Computed values

monoclinic HfO2 (-111) surface after fluorination (18.3 × 10¹⁴ F atoms/cm²), surface Hf atom (bonded to 3 O and 4 F, and to C of the adsorbate; 2.2 Å below the adsorbate-free surface's top heavy atom) beside intact adsorbed AlMe3, at a coverage of 0.76/nm² by PBEsol ΔSCF on r2SCAN+rVV10 geometries (remark: its lab check passed, but had no case like this; the surface is metastable, as it has a lower form; partly dissociated, with a bond stretched by over 18%; at best metastable, as a reacted form is lower; a bond of the surface opens; less sure, as electrons probably drifted into a level that the hole pulls down; less sure for a transition metal in a compound) -> Hf 4f7/2 binding energy shift relative to the substrate peak 0.56 eV